First-principles data

SnGe4 (I41/a), In substituting for Sn, 1 in 6 by DFT (PBEsol) -> substitution energy 0.4 eV
Ge3Sb2Se3Te3 (P1, triclinic), neutral germanium vacancy (site 2 of 3), supercell size: 33 atoms by rVV10 -> mean outward shift of the defect site's first shell of neighbours 0.151 Å, largest shift of a host atom 0.207 Å